{"formula": "amorphous oxide of In and Ga in the atomic ratio 1:5", "case": "Ga atom (bonded to 4 O; 3.60 Å from the defect) at an O vacancy holding one H (charge +1; as H on metal; the missing O was bonded to 1 In and 2 Ga; nearest metals Ga at 1.6 Å, Ga at 2.0 Å, In at 2.5 Å, Ga at 3.3 Å and Ga at 3.6 Å)", "xc": "r2SCAN meta-GGA", "remark": "not checked against measurements; a learned potential made the glass; without the cell's charged background, about 0.2 eV higher per unit of positive charge; with the core hole its sign may differ", "initial-state gallium 1s core-electron binding energy minus its mean value in the film without defects [eV]": 0.11, "initial-state Ga 1s core-level shift (CLS) from the same atom's binding energy in the pristine structure [eV]": 0.15}
{"formula": "amorphous 1:3:2 indium-gallium-zinc oxide", "case": "Ga atom (bonded to 4 O; 2.66 Å from the defect) at interstitial H (charge -1; as H on metal; nearest metals Ga at 1.6 Å, Zn at 2.3 Å, Zn at 2.4 Å, Ga at 2.7 Å and Zn at 3.1 Å)", "xc": "r2SCAN meta-GGA", "remark": "not checked against measurements; a learned potential made the glass; usually not the lowest form at this charge; without the cell's charged background, about 0.2 eV higher per unit of positive charge; with the core hole its sign may differ", "initial-state gallium 1s core-electron binding energy minus its mean value in the film without defects [eV]": 0.13, "initial-state Ga 1s core-level shift (CLS) from the same atom's binding energy in the pristine structure [eV]": -0.10}
{"formula": "Ga2O3 (amorphous)", "case": "Ga atom (bonded to 4 O; 3.21 Å from the defect) at an O vacancy with one H 2.1 Å away (charge -1; as H on metal; the missing O was bonded to 3 Ga; the metals nearest to the vacant site are Ga at 1.4 Å, Ga at 1.6 Å, Ga at 2.2 Å, Ga at 3.2 Å and Ga at 3.6 Å)", "xc": "r2SCAN meta-GGA", "remark": "not checked against measurements; a learned potential made the glass; metals trap two of the electrons; without the cell's charged background, about 0.2 eV higher per unit of positive charge; with the core hole its sign may differ", "initial-state gallium 1s core-electron binding energy minus its mean value in the film without defects [eV]": -0.25, "initial-state Ga 1s core-level shift (CLS) from the same atom's binding energy in the pristine structure [eV]": -0.26}
{"formula": "amorphous In-Ga oxide (In:Ga = 2:1)", "case": "Ga atom (bonded to 5 O; 3.38 Å from the defect) at interstitial H (charge -1; as a hydroxyl; nearest metals In at 2.1 Å, In at 2.4 Å, In at 2.4 Å, In at 2.7 Å and In at 2.8 Å)", "xc": "r2SCAN meta-GGA", "remark": "not checked against measurements; a learned potential made the glass; the structure isn't a minimum in HSE06; it may ionize in a larger cell; metals trap two of the electrons, and in HSE06 such forms are almost never as stable as charge +1; without the cell's charged background, about 0.2 eV higher per unit of positive charge; with the core hole its sign may differ", "initial-state gallium 1s core-electron binding energy minus its mean value in the film without defects [eV]": 0.13, "initial-state Ga 1s core-level shift (CLS) from the same atom's binding energy in the pristine structure [eV]": 0.09}
{"formula": "amorphous oxide of Ga and Zn in the atomic ratio 1:1", "case": "Ga atom (with a share of the trapped electrons; neighbours O at 1.87, 1.90 and 1.92 Å; nearest metal Zn at 2.32 Å; 4.51 Å from the defect) at interstitial H (charge -1; as a hydroxyl; nearest metals Zn at 2.3 Å, Zn at 2.4 Å, Ga at 2.6 Å, Zn at 2.9 Å and Ga at 2.9 Å)", "xc": "r2SCAN meta-GGA", "remark": "not checked against measurements; a learned potential made the glass; metals trap two of the electrons; includes a lasting rearrangement of the glass; without the cell's charged background, about 0.2 eV higher per unit of positive charge; with the core hole its sign may differ", "initial-state gallium 1s core-electron binding energy minus its mean value in the film without defects [eV]": -0.08, "initial-state Ga 1s core-level shift (CLS) from the same atom's binding energy in the pristine structure [eV]": 0.36}
{"formula": "amorphous Ga-Zn oxide (Ga:Zn = 2:1)", "case": "Ga atom (bonded to 4 O; 2.99 Å from the defect) at an O vacancy (charge +2; the missing O was bonded to 2 Ga and 1 Zn; nearest metals Zn at 1.9 Å, Ga at 1.9 Å, Ga at 3.0 Å, Zn at 3.3 Å and Ga at 3.5 Å)", "xc": "r2SCAN meta-GGA", "remark": "not checked against measurements; a learned potential made the glass; without the cell's charged background, about 0.2 eV higher per unit of positive charge; with the core hole its sign may differ", "initial-state gallium 1s core-electron binding energy minus its mean value in the film without defects [eV]": 0.23, "initial-state Ga 1s core-level shift (CLS) from the same atom's binding energy in the pristine structure [eV]": 0.38}
{"formula": "amorphous oxide of Ga and Zn in the atomic ratio 5:1", "case": "Ga atom (with a share of the trapped electrons; neighbours O at 1.90, 1.90 and 1.95 Å; nearest metal Ga at 2.56 Å; 1.46 Å from the defect) at an O vacancy with one H 2.9 Å away (charge -1; as H on metal; the missing O was bonded to 3 Ga; the metals nearest to the vacant site are Ga at 1.5 Å, Ga at 1.6 Å, Ga at 2.1 Å, Ga at 3.1 Å and Ga at 3.5 Å)", "xc": "r2SCAN meta-GGA", "remark": "not checked against measurements; a learned potential made the glass; metals trap two of the electrons; without the cell's charged background, about 0.2 eV higher per unit of positive charge; with the core hole its sign may differ", "initial-state gallium 1s core-electron binding energy minus its mean value in the film without defects [eV]": 0.07, "initial-state Ga 1s core-level shift (CLS) from the same atom's binding energy in the pristine structure [eV]": 0.08}